Calculated properties

Sr2Ge (Fm-3m); r2SCAN; bulk elastic modulus 30 GPa
V3C4 (Immm); r²SCAN+D3(BJ)-ATM; density of states N(E) averaged over approximately EF ± 0.2 eV 0.545 states/eV per atom